| Formula | Case | Method | Remark | Reactive adsorption energy from the gas (negative if exothermic) [eV] |
|---|---|---|---|---|
| HCl adsorbed on the bare (100) facet of Cu | coverage 0.99 per nm², reacted: split into Cl (on Cu) and H (on Cu), 1 Cl-H bond opened | rev-vdW-DF2 | the same calculation in r2SCAN+rVV10 missed its lab check; other products may be lower | -1.42 |
| O3 adsorbed on bare Ta(110) | coverage 0.81 per nm², reacted: split into 3 × O (on Ta), 2 O-O bonds opened | rev-vdW-DF2 | the same calculation in r2SCAN+rVV10 missed its lab check | -16.51 |
| CF₃COOH adsorbed on silicon (100)-(2×1) terminated with one Cl per dimer atom | coverage 0.85 per nm², reacted: 1 of its O on 1 Si, 1 of its C on 1 Si, inserted into a surface bond, and in the surface 1 Si-Si bond opened | ωB97M-V//r2SCAN+rVV10 | not checked against measurements; other products may be lower | -0.75 |
| adsorbed CHF₃ on a bare β-Si₃N₄ (0001) surface | coverage 0.67 per nm², reacted: split into CHF (on N) and 2 × F (on Si), 2 C-F bonds opened | RPBE-D3//r2SCAN+rVV10 | not checked against measurements; the surface is metastable, as it has a lower form; other products may be lower | -4.69 |
| SiMe3Cl adsorbed on GaN(0001), with OH on three in four of the top Ga atoms and H2O on the rest | coverage 0.95 per nm², reacted: split into SiC3H10O (with OH from the surface, unbound) and Cl (on Ga), 1 Si-Cl bond opened | r2SCAN+rVV10 | not checked against measurements; the slab has an unscreened polarization field; the surface is metastable, as it has a lower form; other products may be lower | -1.34 |
| SiCl₄ adsorbate on a clean bixbyite In₂O₃(111) slab | coverage 0.56 per nm², reacted: split into SiCl3 (on O) and Cl (on In), 1 Si-Cl bond opened | RPBE-D3//r2SCAN+rVV10 | not checked against measurements; other products may be lower | -2.66 |
| CF₃ on clean NiSi(010) (Pnma setting, b the shortest axis) | coverage 0.89 per nm², reacted: split into CF2 (on Si) and F (on Si), 1 C-F bond opened | r2SCAN+rVV10 | not checked against measurements; the thin slab distorts; the surface is metastable, as it has a lower form; other products may be lower | -4.06 |
| HBr on the wurtzite ZnO (101̄0) surface, bare | coverage 0.75 per nm², reacted: split into Br (on Zn) and H (on O), 1 Br-H bond opened | RPBE-D3//r2SCAN+rVV10 | not checked against measurements; other products may be lower | -2.32 |
| H₂Se adsorbed on the bare (111) facet of Rh | coverage 1.01 per nm², reacted: split into Se (on Rh) and 2 × H (on Rh), 2 Se-H bonds opened | rev-vdW-DF2 | the same calculation in r2SCAN+rVV10 missed its lab check; other products may be lower | -3.73 |
| InCl₃ adsorbed on the clean, buckled-dimer Ge(100)-p(2×2) surface | coverage 0.78 per nm², reacted: split into In (unbound) and 3 × Cl (on Ge), 3 In-Cl bonds opened | rev-vdW-DF2//r2SCAN+rVV10 | the same calculation in r2SCAN+rVV10 missed its lab check; counts from the monomer, though the vapour can be largely dimers; other products may be lower | -2.91 |
| atomic N adsorbed on α-cristobalite SiO2(101) with 2.4 OSiMe3 and 2.4 OH per nm² | coverage 0.61 per nm², reacted: CH3N (with CH3 from the surface, on Si) | ωB97M-V//r2SCAN+rVV10 | not checked against measurements; one of several forms of this termination; other products may be lower | -3.50 |
| clean AlN(101̄0) with adsorbed H₂ | coverage 1.08 per nm², reacted: split into H (on N) and H (on Al), 1 H-H bond opened | HSE06-D3//r2SCAN+rVV10 | not checked against measurements; other products may be lower | -1.46 |